BeAlSiPN₂ (space group Cc) | r2SCAN+D3(BJ) (remark: doubtful: it includes the strain energy of another functional's geometry) | BeAlSiN$_{3}$–BeAlSiP$_{3}$ mixing energy (Cc endmembers as reference) 216.6 meV atom⁻¹